crystal  case  functional  remark  result
reaction AlH2(Me-amd)* → AlH(Me-amd)* + H* on Al/Ni-terminated NiAl(110)  Me-amd: N,N'-dimethylacetamidinate  harmonic transition-state theory on optB88-vdW//rev-vdW-DF2  the same calculation in rev-vdW-DF2 missed its lab check on barriers  log10 k_fwd (s⁻¹) at 200 °C 12.6; log10 k_fwd (s⁻¹) at 300 °C 12.6; log10 k_fwd (s⁻¹) at 400 °C 12.7; log10 of the site-normalized backward rate constant in s⁻¹ at unit coverages, 300 °C 11.3; log10 of the reactive sticking coefficient at 300 °C 0.0
elementary step Ti(NH2)I2* → Ti(NH2)I* + I* at the N/Ti-terminated (100) surface of TiN  -  harmonic transition-state theory on rev-vdW-DF2  this method missed its lab check on barriers  log10 k_fwd (s⁻¹) at 200 °C 6.6; log10 k_fwd (s⁻¹) at 300 °C 7.6; log10 k_fwd (s⁻¹) at 400 °C 8.3; log10 of the site-normalized backward rate constant in s⁻¹ at unit coverages, 300 °C 12.4
reaction cyclo[C(CCH)CHCHCHCHCH]* → cyclo[C(CCH)CCHCHCHCH]* + H* on Mo(110) precovered with 10.7 O per nm²  lateral cell area: 1.12 nm²  harmonic transition-state theory on rev-vdW-DF2  this method missed its lab check on clean surfaces' barriers; the layer rearranges into a higher form than its reference, and a lower one may exist; the layer has a lower arrangement that the search missed  log10 k_fwd (s⁻¹) at 200 °C -0.2; log10 k_fwd (s⁻¹) at 300 °C 2.1; log10 k_fwd (s⁻¹) at 400 °C 3.8
surface reaction CH3NH* → CH3N* + H* on the Si-terminated MnP-type RhSi(011) surface (axes b < a < c)  -  harmonic transition-state theory on r2SCAN+rVV10//rev-vdW-DF2  the same calculation in rev-vdW-DF2 missed its lab check on barriers  log10 k_fwd (s⁻¹) at 200 °C -4.9; log10 k_fwd (s⁻¹) at 300 °C -1.9; log10 k_fwd (s⁻¹) at 400 °C 0.2; log10 of the site-normalized backward rate constant in s⁻¹ at unit coverages, 300 °C 8.3
the reaction HCOOH* → HCO* + OH* on Ru(10-15)  -  harmonic transition-state theory on rev-vdW-DF2  this method missed its lab check on barriers  log10 k_fwd (s⁻¹) at 200 °C 9.0; log10 k_fwd (s⁻¹) at 300 °C 9.8; log10 k_fwd (s⁻¹) at 400 °C 10.3; log10 of the site-normalized backward rate constant in s⁻¹ at unit coverages, 300 °C -0.3; log10 of the reactive sticking coefficient at 300 °C 0.0
reaction Al(acac)(CH3)* → Al(acac)* + CH3* on Al/Co-terminated CoAl(110)  acac: acetylacetonate  harmonic transition-state theory on RPBE//rev-vdW-DF2  the program warned about an electronic state  log10 k_fwd (s⁻¹) at 200 °C 13.0; log10 k_fwd (s⁻¹) at 300 °C 13.1; log10 k_fwd (s⁻¹) at 400 °C 13.1
step TaCl5* + Al* → TaCl4* + AlCl* on Al3Ta(110) with Al termination  -  harmonic transition-state theory on rev-vdW-DF2  this method missed its lab check on barriers; a lower path, on which other bonds change too, may exist  log10 of the forward rate constant in s⁻¹ at 200 °C, per site at unit coverages 4.3; log10 of the forward rate constant in s⁻¹ at 300 °C, per site at unit coverages 5.9; log10 of the forward rate constant in s⁻¹ at 400 °C, per site at unit coverages 6.9
Cu(cyclo-CH2CH2CHCHCH2CHCHCH)* → Cu* + cyclo-CH2CH2CHCHCH2CHCHCH* on Cu(111)  -  harmonic transition-state theory on rev-vdW-DF2  this method missed its lab check on barriers; DFT didn't follow the whole path  log10 k_fwd (s⁻¹) at 200 °C 4.9; log10 k_fwd (s⁻¹) at 300 °C 6.1; log10 k_fwd (s⁻¹) at 400 °C 6.9; log10 of the site-normalized backward rate constant in s⁻¹ at unit coverages, 300 °C 9.6
SiN(CH3)2* + H* → HN(CH3)2* + Si* step on the Si-terminated (112) facet of tetragonal WSi2  -  harmonic transition-state theory on r2SCAN+rVV10//rev-vdW-DF2  the same calculation in rev-vdW-DF2 missed its lab check on barriers; the saddle is only one stage's, and another may be higher; DFT didn't follow the whole path  log10 of the forward rate constant in s⁻¹ at 200 °C, per site at unit coverages 0.9; log10 of the forward rate constant in s⁻¹ at 300 °C, per site at unit coverages 3.1; log10 of the forward rate constant in s⁻¹ at 400 °C, per site at unit coverages 4.6; log10 of the site-normalized backward rate constant in s⁻¹ at unit coverages, 300 °C 3.6
dissociation of adsorbed cyclo[C(CH2CH3)(SiCl2)CHCHCHCH] into adsorbed EtCp and SiCl2 on the Ni-terminated δ-Ni2Si(100) surface (lattice parameters b < a < c)  -  harmonic transition-state theory on rev-vdW-DF2  this method missed its lab check on barriers  log10 k_fwd (s⁻¹) at 200 °C 0.7; log10 k_fwd (s⁻¹) at 300 °C 3.1; log10 k_fwd (s⁻¹) at 400 °C 4.8; log10 of the site-normalized backward rate constant in s⁻¹ at unit coverages, 300 °C 0.6
Ir(C2H4)Cl2* dissociation into IrCl2* and C2H4* on Ir(111)  -  harmonic transition-state theory on optB88-vdW//rev-vdW-DF2  the same calculation in rev-vdW-DF2 missed its lab check on barriers  log10 k_fwd (s⁻¹) at 200 °C 8.1; log10 k_fwd (s⁻¹) at 300 °C 8.9; log10 k_fwd (s⁻¹) at 400 °C 9.4
the reaction Ti(N(CH3)2)2Cl2* → Ti(CH3NCH2)(N(CH3)2)Cl2* + H* on Si-terminated C54-TiSi2(111)  -  harmonic transition-state theory on rev-vdW-DF2  this method missed its lab check on barriers; the barrier may be too low, as DFT didn't follow the whole path  log10 k_fwd (s⁻¹) at 200 °C 1.5; log10 k_fwd (s⁻¹) at 300 °C 3.5; log10 k_fwd (s⁻¹) at 400 °C 4.9; log10 of the site-normalized backward rate constant in s⁻¹ at unit coverages, 300 °C 6.8; log10 of the reactive sticking coefficient at 300 °C -3.4
reaction TaCp(CO)* → Ta(CO)* + (Cp)* on Si-terminated TaSi2(10-12)  -  harmonic transition-state theory on r2SCAN+rVV10//rev-vdW-DF2  the same calculation in rev-vdW-DF2 missed its lab check on barriers; the surface itself rearranges; the barrier may be too low, as DFT didn't follow the whole path; a much lower path may exist; DFT didn't follow the whole path  log10 k_fwd (s⁻¹) at 200 °C -25.7; log10 k_fwd (s⁻¹) at 300 °C -18.9; log10 k_fwd (s⁻¹) at 400 °C -14.0; log10 of the site-normalized backward rate constant in s⁻¹ at unit coverages, 300 °C -6.6
Cp(ads) → cyclo[CCHCHCHCH](ads) + H(ads) on the Si-terminated (10-12) surface of NbSi2  -  harmonic transition-state theory on optB88-vdW//rev-vdW-DF2  the same calculation in rev-vdW-DF2 missed its lab check on barriers  log10 k_fwd (s⁻¹) at 200 °C 4.3; log10 k_fwd (s⁻¹) at 300 °C 5.9; log10 k_fwd (s⁻¹) at 400 °C 7.1
surface reaction N2* → 2 N* over the Si-terminated (111) plane of NiSi2  -  harmonic transition-state theory on RPBE//rev-vdW-DF2  the surface itself rearranges; a much lower path may exist  log10 k_fwd (s⁻¹) at 200 °C -24.9; log10 k_fwd (s⁻¹) at 300 °C -19.0; log10 k_fwd (s⁻¹) at 400 °C -14.8; log10 of the site-normalized backward rate constant in s⁻¹ at unit coverages, 300 °C -0.5; log10 of the reactive sticking coefficient at 300 °C -32.6
reaction Ti(CH3CH(CH2)CH3)Br3* + H* → TiBr3* + CH3CH(CH3)CH3* on Al-terminated γ-TiAl(110)  -  harmonic transition-state theory on r2SCAN+rVV10//rev-vdW-DF2  the same calculation in rev-vdW-DF2 missed its lab check on barriers; a much lower path may exist; the slab's lower magnetic state isn't used  log10 of the forward rate constant in s⁻¹ at 200 °C, per site at unit coverages -0.8; log10 of the forward rate constant in s⁻¹ at 300 °C, per site at unit coverages 1.8; log10 of the forward rate constant in s⁻¹ at 400 °C, per site at unit coverages 3.5
the reaction Si3H8* + Br* → SiH3SiH2SiH2* + HBr* on Si-terminated Mo3Si(110)  -  harmonic transition-state theory on RPBE//rev-vdW-DF2  -  log10 of the forward rate constant in s⁻¹ at 200 °C, per site at unit coverages 0.7; log10 of the forward rate constant in s⁻¹ at 300 °C, per site at unit coverages 2.7; log10 of the forward rate constant in s⁻¹ at 400 °C, per site at unit coverages 4.2
the reaction CH2CH* + O* → C2H2* + OH* on Ni(111)  -  harmonic transition-state theory on rev-vdW-DF2  this method missed its lab check on barriers  log10 of the forward rate constant in s⁻¹ at 200 °C, per site at unit coverages 3.9; log10 of the forward rate constant in s⁻¹ at 300 °C, per site at unit coverages 5.6; log10 of the forward rate constant in s⁻¹ at 400 °C, per site at unit coverages 6.7; log10 of the site-normalized backward rate constant in s⁻¹ at unit coverages, 300 °C 1.4
the reaction SiF* + H* → HF* + Si* on Si-terminated tetragonal MoSi2(112)  -  harmonic transition-state theory on RPBE//rev-vdW-DF2  the surface itself rearranges  log10 of the forward rate constant in s⁻¹ at 200 °C, per site at unit coverages -8.0; log10 of the forward rate constant in s⁻¹ at 300 °C, per site at unit coverages -4.2; log10 of the forward rate constant in s⁻¹ at 400 °C, per site at unit coverages -1.6
elementary step RhCl(PF3)2* → Rh(PF3)2* + Cl* on Cl-covered Rh(111) with 2.5 preadsorbed Cl atoms per nm²  lateral cell area: 1.57 nm²  harmonic transition-state theory on optB88-vdW//rev-vdW-DF2  the same calculation in rev-vdW-DF2 missed its lab check on clean surfaces' barriers; it may split as it lands; may be too fast, as any rise to the separated fragments isn't counted  log10 k_fwd (s⁻¹) at 200 °C 11.6; log10 k_fwd (s⁻¹) at 300 °C 11.8; log10 k_fwd (s⁻¹) at 400 °C 12.0
MoO(OH)Br2* dissociation to MoOBr2* + OH* on β-Mo2N(001) (Mo/N termination)  -  harmonic transition-state theory on RPBE//rev-vdW-DF2  -  log10 k_fwd (s⁻¹) at 200 °C 3.5; log10 k_fwd (s⁻¹) at 300 °C 5.2; log10 k_fwd (s⁻¹) at 400 °C 6.4; log10 of the site-normalized backward rate constant in s⁻¹ at unit coverages, 300 °C 11.6
AlH(CH3)Cl* → AlHCl* + CH3* on Al-terminated θ-CuAl2(001)  -  harmonic transition-state theory on r2SCAN+rVV10//rev-vdW-DF2  the same calculation in rev-vdW-DF2 missed its lab check on barriers  log10 k_fwd (s⁻¹) at 200 °C 6.5; log10 k_fwd (s⁻¹) at 300 °C 7.4; log10 k_fwd (s⁻¹) at 400 °C 8.1; log10 of the site-normalized backward rate constant in s⁻¹ at unit coverages, 300 °C 10.2; log10 of the reactive sticking coefficient at 300 °C 0.0
elementary step CH3C* + * → CH3* + C* on Co(0001)  -  harmonic transition-state theory on rev-vdW-DF2  this method missed its lab check on barriers  log10 k_fwd (s⁻¹) at 200 °C -5.0; log10 k_fwd (s⁻¹) at 300 °C -1.9; log10 k_fwd (s⁻¹) at 400 °C 0.4; log10 of the site-normalized backward rate constant in s⁻¹ at unit coverages, 300 °C 4.4
the reaction CH3C(O)CHC(CH2)O* → CH3CCHC(CH2)O* + O* on Sc/Si-terminated ScSi(010) (axes c < a < b)  -  harmonic transition-state theory on rev-vdW-DF2  this method missed its lab check on barriers; the program warned about an electronic state; the surface itself rearranges  log10 k_fwd (s⁻¹) at 200 °C -1.1; log10 k_fwd (s⁻¹) at 300 °C 1.3; log10 k_fwd (s⁻¹) at 400 °C 2.9; log10 of the site-normalized backward rate constant in s⁻¹ at unit coverages, 300 °C 1.1
elementary step PO* → O* + P* on the Ru/Si-terminated (110) surface of RuSi in the CsCl structure  -  harmonic transition-state theory on optB88-vdW//rev-vdW-DF2  the same calculation in rev-vdW-DF2 missed its lab check on barriers  log10 k_fwd (s⁻¹) at 200 °C 2.5; log10 k_fwd (s⁻¹) at 300 °C 4.4; log10 k_fwd (s⁻¹) at 400 °C 5.7; log10 of the site-normalized backward rate constant in s⁻¹ at unit coverages, 300 °C 4.8
reaction HMe-amd* → Me-amd* + H* on Al-terminated RuAl(100)  HMe-amd: N,N'-dimethylacetamidine, Me-amd: N,N'-dimethylacetamidinate  harmonic transition-state theory on optB88-vdW//rev-vdW-DF2  the same calculation in rev-vdW-DF2 missed its lab check on barriers  log10 k_fwd (s⁻¹) at 200 °C 5.2; log10 k_fwd (s⁻¹) at 300 °C 6.8; log10 k_fwd (s⁻¹) at 400 °C 8.0; log10 of the site-normalized backward rate constant in s⁻¹ at unit coverages, 300 °C -2.2; log10 of the reactive sticking coefficient at 300 °C 0.0
Al(C2H5)3Br(ads) → Al(C2H5)2Br(ads) + C2H5(ads) on mixed-terminated (Al/Sc) Al3Sc(111)  -  harmonic transition-state theory on r2SCAN+rVV10//rev-vdW-DF2  the same calculation in rev-vdW-DF2 missed its lab check on barriers; DFT didn't follow the whole path  log10 k_fwd (s⁻¹) at 200 °C 9.1; log10 k_fwd (s⁻¹) at 300 °C 9.5; log10 k_fwd (s⁻¹) at 400 °C 9.9; log10 of the site-normalized backward rate constant in s⁻¹ at unit coverages, 300 °C 4.0
Ta(NH)I* → Ta(NH)* + I* on the N-terminated ε-TaN(10-11) surface  -  harmonic transition-state theory on r2SCAN+rVV10//rev-vdW-DF2  the same calculation in rev-vdW-DF2 missed its lab check on barriers  log10 k_fwd (s⁻¹) at 200 °C 9.6; log10 k_fwd (s⁻¹) at 300 °C 10.1; log10 k_fwd (s⁻¹) at 400 °C 10.5; log10 of the site-normalized backward rate constant in s⁻¹ at unit coverages, 300 °C 10.9